Computed values

single copper adatom on iridium (111) subjected to 3% in-plane biaxial compression; transition-state theory on r²SCAN+rVV10 (remark: not checked against measurements; only a scale, as the barrier is under 3 kT); single-path hopping rate in the most favourable direction at 400 °C 1.6e+11 s⁻¹
an O vacancy near the interface of amorphous Al2O3 on amorphous In3GaZn2O8, 0.4 Å into the amorphous In3GaZn2O8 from interface 1, total charge +1, reaction: H in the O vacancy → the vacancy + H on a nearby anion; HSE06 (remark: one path at one site in one model; not checked against measurements); E_a (forward) 1.71 eV; barrier height for the reverse reaction 1.61 eV; energy difference between final and initial states, E_f − E_i 0.10 eV
CHCHCHCHCHO* + O* -> CHCCHCHCHO* + OH* on Mo (110); rev-vdW-DF2 (remark: not checked against measurements); reaction energy for separately adsorbed reactants and products 0.43 eV
aqueous half-reaction [WO2(OH)2(H2O)2] + e⁻ ⇌ [WO(OH)4(H2O)]⁻; ωB97M-V/SMD//B3LYP-D4 with no outer waters and a literature proton hydration energy (remark: this method missed its lab check; the method's mean absolute error on like measurements is 0.49 V); standard reduction potential vs. SHE -0.61 V
bare anatase TiO2(101), surface O atom (bonded to 3 Ti; 1.4 Å below the surface's top heavy atom; one of 6 alike); r²SCAN+rVV10; shortest O–Ti bond 1.93 Å; max. O-Ti bond distance 2.03 Å
ZnO bulk in P63mc, etch reaction ZnO(s) + 2 HCl(g) + 2 CH3CN(g) → ZnCl2(CH3CN)2(g) + H2O(g); ωB97M-V//r²SCAN+rVV10 (remark: only r2SCAN+rVV10 has a lab check's verdict); total reaction energy per atom removed -1.08 eV
a-HfO₂ (6.7 OH/nm²), surface O atom (bonded to 2 H and Hf; donating an H bond to O; 1.2 Å below the adsorbate-free surface's top heavy atom) beside intact adsorbed HF, surface coverage 0.84 nm⁻²; HSE06 ΔSCF on r²SCAN+rVV10 geometries (remark: its lab check passed, but had no case like this; one small patch, and a learned potential made the glass; partly dissociated, with a bond stretched by over 18%; at best metastable, as a reacted form is lower); BE(O 1s) relative to E_vac of the surface prior to adsorption (single-line experimental calibration) 536.01 eV; XPS chemical shift of O 1s from the substrate component 1.66 eV
amorphous multicomponent oxide with In, Ga and Zn cations in a mole ratio of 2:1:2, O atom (bonded to 2 In and 1 Zn; 3.50 Å from the defect) at an O vacancy (charge 0; the missing O was bonded to 1 In and 3 Zn; nearest metals Zn at 1.5 Å, Zn at 1.6 Å, In at 2.0 Å, Zn at 3.1 Å and Ga at 3.6 Å); LAK on r²SCAN geometries (remark: such values missed their lab check; a learned potential made the glass; the sign means little, as η is near 1); ¹⁷O QCC (C_Q) -5.61 MHz
clean (0001) facet of Ru, acetylacetone (enol) adsorbed, surface cell area 1.01 nm²; RPBE//r²SCAN+rVV10 (remark: not checked against measurements); adsorption energy for molecular (undissociated) adsorption, negative if favourable 0.44 eV
Cl-terminated Ge(100)-(2×1), one Cl per dimer atom, etch step (*Ge)GeCl3 + Cl(g) → *Ge• + GeCl4(g) (Cl• breaking the last Ge-Ge back bond; once the site has reacted with 2 Cl2), 1.28 nm² supercell; HSE06-D3(BJ)//r²SCAN+rVV10 (remark: not checked against measurements; includes the strain of a crowded layer; without the halogen atom's spin-orbit coupling); E_ads before reaction (negative = bound) -0.26 eV; reaction energy from the separated reactants to the separated products -3.04 eV; E(adsorbed products) − E(separated reactants) -3.47 eV
ZnTe, hydrogen hopping between interstitial positions, path: the lowest for long-range travel, charge +1; r²SCAN (remark: not checked against measurements); migration energy ΔE_m 0.46 eV
aqueous-phase [Al(CH₃O₃S)(H₂O)₅]2+, octahedral, singlet, ligand bound by 1 sulfuryl O; ligand, in any protonation state: methanesulfonate; B3LYP-D4/C-PCM with no outer waters; bond length from Al to the ligand's sulfuryl O 1.858 Å; shortest Al–O(aqua) bond length 1.897 Å; maximum Al–O(water) bond length 1.924 Å